First-principles data

At the hybrid DFT (HSE06) level, a Ni substitutional on Pt (Ni$_\text{Pt}$) (4-fold site) in Pt$_{3}$RuSr$_{2}$Ge$_{4}$ (space group P-4m2) (sublattice concentration 1/9) shows a substitution energy of 1.3 eV.